amorphous SiO2 with a methylated surface, used as a model of SiOCH, having 2.8 Si-CH3 and 1.4 OH per square nanometer, reaction O-H* + Si3H8 → O-SiH2(SiH3)* + SiH4, lateral cell area 1.45 nm², under 10 Pa of gas
functional: transition-state theory on rev-vdW-DF2//r2SCAN+rVV10
remark: this method missed its lab check on sticking probabilities; one patch of a glass that a learned potential made; the slab may have a lower form; with estimated vibrations
log10 of the forward rate constant from the adsorbed state (s⁻¹) at 250 °C: -3.8

bare TiN(100) versus amorphous SiO2 with 4.1 OH per nm², initial uptake of bis(tert-butylimido)bis(dimethylamido)molybdenum after the inhibitor acetic acid (100 Pa; a layer with a one-molecule gap in each cell wherever it stays), precursor at 10 Pa
functional: transition-state theory on r2SCAN+rVV10 (no better than guessing on published processes)
remark: this method missed its lab check on sticking probabilities; first steps on ideal surfaces, not a film's selectivity; one patch of a glass that a learned potential made; the slab has a lower form; this approach missed its lab check on selectivity; uptake on SiO2 is rough; uptake on TiN(100) may be too low
log₁₀(r(TiN(100))/r(SiO2)), T = 150 °C: -23.7

delafossite palladium cobaltate (space group R-3m, no. 166), structure optimized with r2SCAN
functional: r2SCAN + SOC + Boltzmann transport with a constant relaxation time
remark: the same calculation in r2SCAN missed its lab check on Hall coefficients for a constant mean free path; the mean Hall coefficient's sign depends on the scattering that is assumed; so anisotropic that a polycrystal's value can lie far from the mean; numerically unsure, as it hardly conducts in one direction
ordinary low-field Hall coefficient RH for B ∥ a at 295 K (negative for electrons): 6.70 ×10⁻¹⁰ m³/C
295 K low-field ordinary Hall coefficient (B along c, electrons negative, holes positive): -2.53 ×10⁻¹⁰ m³/C
ordinary Hall coefficient R0 in the weak-field limit at 295 K, averaged over directions (negative for electron-like carriers): 3.62 ×10⁻¹⁰ m³/C

gas-phase dissociative ionization e⁻ + RhMe(CO)2 → Rh(CO)2 + CH3⁺ + 2 e⁻
functional: PBE0-D3(BJ)//ωB97X-D3(BJ)
remark: not checked against measurements
0 K thermochemical limit for the reaction: 12.21 eV

reaction W(C2H4)(CO)4(g) + e⁻ → W(C2H4)(CO)3⁻(g) + CO(g)
functional: ωB97M-V//ωB97X-D3(BJ)
remark: not checked against measurements
0 K thermochemical limit for the reaction: 0.00 eV

amorphous In-Ga-Zn-O (In:Ga:Zn = 1:1:4), Zn atom (with a share of the trapped electrons; neighbours O at 1.87, 2.00 and 2.49 Å; nearest metal Zn at 2.48 Å; 1.58 Å from the defect) at an O vacancy holding one H (charge -1; as H on metal; the missing O was bonded to 1 In, 1 Ga and 2 Zn; nearest metals Zn at 1.6 Å, In at 1.6 Å, Zn at 2.1 Å, Zn at 2.4 Å and Ga at 2.9 Å)
functional: HSE06 on r2SCAN geometries
remark: such values missed their lab check; a learned potential made the glass; it may ionize in a larger cell; metals trap two of the electrons, and in HSE06 such forms are almost never as stable as charge +1
electric quadrupole interaction constant C_Q(⁶⁷Zn): 40.5 MHz
EFG asymmetry parameter η: 0.54

CH4 on Ru(0001) precovered with 0.25 ML O in hcp sites, (2×2) cell, molecularly adsorbed at 0.99 per nm²
functional: rev-vdW-DF2
remark: not checked against measurements
adsorption energy E_ads (negative = exothermic): -0.26 eV

sapphire (aluminum oxide), Br_{O}, net magnetization 1 μB (q = 0), 0 μB (q = -1)
functional: DD-r2SCAN + one-dimensional multiphonon theory with HSE06 coupling
remark: one charge is never the lowest (negative U); near or past the s-wave limit, so it only shows fast capture; such values missed their lab check badly, and real capture can be far faster
σn (direct multiphonon, 300 K, q = 0): 2.6e-13 cm²

clean Si(100)-p(2×2) surface with asymmetric dimers, Cl atom (bonded to In) of intact adsorbed InCl3, at a coverage of 0.85/nm²
functional: PBEsol ΔSCF on r2SCAN+rVV10 geometries
remark: not checked against measurements; partly dissociated, with a bond stretched by over 18%; at best metastable, as a reacted form is lower; a charge-transfer final state, so the main line may lie higher
Cl 2p3/2 binding energy minus that of Cl bonded to In in gaseous InCl3: -3.11 eV

bare W(110) versus amorphous SiO2 with 4.1 OH per nm², initial uptake of bis(cyclopentadienyl)dimethylhafnium after the inhibitor 3-hexyne (100 Pa; a full layer wherever it stays), precursor at 10 Pa
functional: transition-state theory on optB88-vdW//r2SCAN+rVV10 (no better than guessing on published processes)
remark: r2SCAN+rVV10 missed its lab check on sticking probabilities; first steps on ideal surfaces, not a film's selectivity; one patch of a glass that a learned potential made; the limits are for a further step that takes 1 s or no time; the slab has a lower form; this approach missed its lab check on selectivity; uptake on W(110) may be too low
log10 uptake-rate ratio, W(110) over SiO2, at 350 °C (lower bound): -27.1
upper limit of the common logarithm of the uptake rate on W(110) divided by that on SiO2, 350 °C: -25.6

osmium (space group P63/mmc, no. 194), substrate-free layer, 1.73 nm thick, parallel to the (0001) plane, 8 atomic layers thick, [1-100] transport direction, T = 300 K
functional: PBEsol + non-self-consistent spin-orbit coupling on rescaled r2SCAN geometries
remark: not checked against measurements
ballistic conductance normalised to width: 28.5 G₀/nm
area-normalized ballistic conductance: 1.28 ×10¹⁵ S/m²
per-area ballistic conductance ratio (G/A)/(G/A)_bulk: 1.17
conductivity normalised by its bulk value at the same constant τ: 1.01

O-deficient, Y-doped monoclinic ZrO2 (P21/c), 6.25% of cation sites holding Y and 1.56% of O sites empty for charge neutrality, on a (001) polar-phase template at +3% epitaxial strain, in its own energetically favored orientation, one Zr30Y2O63 quasirandom configuration
functional: LDA
remark: not checked against measurements
energy relative to the polar orthorhombic Pca2_1 film: -95.8 meV per formula unit

a-Si2N2O (NH2: 1.7 nm⁻², OH: 3.4 nm⁻², NH: 3.4 nm⁻²), reaction O-H* + B2H6 → O-BH2* + BH3* + H2 (with further changes of bonds), surface cell area 1.18 nm²
functional: ωB97M-V//r2SCAN+rVV10
remark: not checked against measurements; its edge-sharing tetrahedra may be unusually reactive; one patch of a glass that a learned potential made; other bonds change too; the slab has a lower form
reaction energy between isolated reactants and isolated products: -0.46 eV

SiClN(C(CH3)(NCH3))(CH3) adsorbed on Ru/Si-terminated CsCl-type RuSi(110)
functional: RPBE//rev-vdW-DF2
remark: the same calculation in rev-vdW-DF2 missed its lab check
ΔEf (references: CH4(g), NH3(g), SiH4(g), HCl(g), H2(g)): 3.80 eV

HfO2:Gd,Sc (antipolar Pbca, Gd = 6.25% of cations, Sc = 6.25% of cations, compensating V_O = 3.12% of O sites), unstressed, disorder represented by a single Hf28Gd2Sc2O62 quasirandom cell
functional: LDA
remark: not checked against measurements
shortest pseudocubic lattice parameter: 4.984 angstrom
second-longest pseudocubic lattice parameter: 5.051 angstrom
largest pseudocubic lattice parameter: 5.175 angstrom

MgO (space group Fm-3m), B on Mg's site next to N on O's site, in its lowest form at each charge
functional: HSE06
remark: not checked against measurements
formation energy relative to the unstrained crystal at -1.5% hydrostatic volume strain, defect charge 0: 46 meV
formation energy relative to the unstrained crystal at +1.5% hydrostatic volume strain, defect charge 0: -51 meV
formation energy shift for q = 0 under -2% in-plane biaxial strain on (001), energetically preferred orientation: 39 meV
formation energy shift for q = 0 under +2% in-plane biaxial strain on (001), energetically preferred orientation: -151 meV
change in defect formation energy at -1% strain under uniaxial stress along [110] for charge state 0, most favorable orientation: -17 meV
change in defect formation energy at +1% strain under uniaxial stress along [110] for charge state 0, most favorable orientation: -54 meV

CH3 adlayer on the Cu(111) surface, supercell area of 0.9 nm²
functional: rev-vdW-DF2
remark: at best metastable in rev-vdW-DF2; a forced packing, past saturation
work function Φ at 11.1 nm⁻²: 4.67 eV
average net Bader charge on each adsorbate at 11.1 nm^-2: -0.26 e

SOCl2 on the bare TiN(100) surface, molecularly adsorbed at 0.86 per nm²
functional: rev-vdW-DF2
remark: the same calculation in r2SCAN+rVV10 missed its lab check; partly dissociated, with a bond stretched by over 18%; at best metastable, as a reacted form is lower in r2SCAN+rVV10
adsorption energy E_ads (negative = exothermic): -3.68 eV

rutile (titania), Sn_{Ti}
functional: HSE06
remark: not converged with the cell's size; a charge may not be stable; the host's gap is unsure
E(2+/+) - E_VBM: 0.06 eV
E_CBM - E(2+/+): 3.35 eV
E(+/0) - E_VBM: 0.16 eV
E_CBM - E(+/0): 3.24 eV

monoclinic P21/c ZrO2 co-doped with Mg (3.12%) and Mo (3.12%) on the cation sublattice, unstressed, disorder represented by a single Zr30MgMoO64 quasirandom cell
functional: r2SCAN
average clamped static dielectric constant: 20.8
lowest principal clamped static permittivity ε^S: 16.8
middle principal static relative permittivity at fixed strain: 21.8
highest principal static relative permittivity at constant strain: 23.7

AlH3Br* + ScBr2* -> AlH2Br* + ScHBr2* on Al/Sc-terminated Al3Sc (111)
functional: RPBE//rev-vdW-DF2
remark: a lower minimum lies just before the saddle; further bonds break past the saddle
barrier height from the separately adsorbed reactants: 0.11 eV

Na/Sc co-substituted wurtzite ZnO with cation-site fractions of 4.17% Na and 4.17% Sc, unstressed, disorder represented by a single Zn44Na2Sc2O48 quasirandom cell
functional: LDA
remark: the same calculation in r2SCAN+rVV10 missed its lab check
basal-plane high-frequency permittivity ε∞,11, 3 ∥ c: 4.74
ε∞,∥: 4.82

SiMe2Cl2 adsorbed on hydroxylated monoclinic ZrO2(-111), with 4.5 bridging OH per nm², molecularly adsorbed at 0.75 per nm²
functional: r2SCAN+rVV10
remark: partly dissociated, with a bond stretched by over 18%; at best metastable, as a reacted form is lower in r2SCAN+rVV10; a bond of the surface opens
E_def(surface): 1.97 eV
deformation energy of the adsorbate: 3.75 eV
interaction energy between the distorted adsorbate and distorted surface: -6.66 eV
non-local dispersion part of the adsorption energy: -0.53 eV

monoclinic hafnia, P_{O}, O site surrounded by 3 Hf atoms averaging 2.08 Å away, m_tot(q = +5) = 0 μB, m_tot(q = +4) = 1 μB, q = +4 not in its ground-state configuration
functional: HSE06
remark: it has rearranged away from the named sites; one charge is never the lowest (negative U); such barriers missed their lab check, and real ones can be far lower
classical electron capture barrier at charge +5 from the configuration coordinate diagram: 1.00 eV
Marcus barrier for electron capture in charge state +5: 0.08 eV

Mg–Sr pair (neutral atoms, isolated), lowest state found, V(r)/(Z_1Z_2e²/4πε_0r)
functional: scalar-relativistic r2SCAN
remark: not checked against measurements
screening function φ(3 Å): 0.000221
screening function φ(3.25 Å): 5.86e-05
screening function φ(3.5 Å): -3.59e-05
screening function φ(3.75 Å): -8.38e-05

the reaction CH2NH* → CH2* + NH* on Mo/N-terminated β-Mo2N(001)
functional: harmonic transition-state theory on rev-vdW-DF2
remark: this method missed its lab check on barriers
lg(k_fwd/s⁻¹) at 200 °C: -3.3
lg(k_fwd/s⁻¹) at 300 °C: -0.4
lg(k_fwd/s⁻¹) at 400 °C: 1.7
common logarithm of the rate constant of the back reaction in s⁻¹ per site, at 300 °C and unit coverages: -4.7
log10 of the probability of reaction per surface impingement from the gas at 300 °C: 0.0

amorphous In-Ga-Zn-O (In:Ga:Zn = 1:3:6), Zn atom (neighbours O at 1.88, 1.92 and 2.03 Å; H at 1.72 Å; nearest metal Zn at 2.69 Å; 1.72 Å from the defect) at an O vacancy holding two H (charge +1; as two H on metals; the missing O was bonded to 4 Zn; nearest metals Zn at 1.8 Å, Zn at 2.1 Å, Zn at 2.5 Å, Zn at 2.8 Å and Ga at 3.4 Å)
functional: r2SCAN
remark: a learned potential made the glass; the structure isn't a minimum in HSE06; this form is never the stable one in HSE06
s contribution to the local spin moment in the PAW sphere: -0.005 electrons
atomic p spin population (PAW sphere): 0.005 electrons
d contribution to the atomic spin moment inside the PAW sphere: 0.031 electrons

SiO2/Si(111), O atom (bonded to 2 Si at 1.62 to 1.64 Å with an angle of 148°; 4.3 Å from the defect's centre; 1.0 Å into the amorphous SiO2 from the interface) at interstitial H (charge +1; 2.6 Å into the Si from the interface) in a stack
functional: HSE06 ΔSCF
remark: atoms' shifts narrowly missed their lab check; one small model of the interface
ΔEB(O 1s) relative to the same atom in the defect-free system: 0.38 eV

amorphous In-Ga-Zn-O (In:Ga:Zn = 3:1:2), Zn atom (bonded to 4 O; 3.32 Å from the defect) at interstitial H (charge +1; as a hydroxyl; nearest metals Zn at 2.5 Å, In at 2.7 Å, Ga at 2.8 Å, Ga at 3.0 Å and In at 3.1 Å)
functional: HSE06 on r2SCAN geometries
remark: such values missed their lab check; a learned potential made the glass; the structure isn't a minimum in HSE06
electric quadrupole interaction constant C_Q(⁶⁷Zn): 33.9 MHz

wurtzite AlN with Sr on 4.17% of the cation sites and Sn on 4.17% of the cation sites, stress-free, one quasi-random Al44Sr2Sn2N48 cell, lowest unconstrained path found for polarization reversal in 48 formula units
functional: r2SCAN
remark: not checked against measurements
energy barrier for polarization reversal: 80.5 meV per formula unit

cubic diamond (carbon), H_{i}, charge 0, D3d symmetry, local vibrational mode: the only one
functional: r2SCAN
fraction of the mode's kinetic energy localized on the defect's H atom: 0.98
tilt of the defect H atom's oscillation direction away from ⟨111⟩: 0 °

gas-phase ligand exchange Mo(CH2CHCH2)Cp(CO)2 + AlH3 → MoH(CH2CHCH2)(CO)2 + AlH2Cp
functional: ωB97M-V//ωB97X-D3(BJ)
remark: not checked against measurements
enthalpy of the singlet transition state for step 1 of 2 relative to the separated reactants at 298 K: 55.9 kJ/mol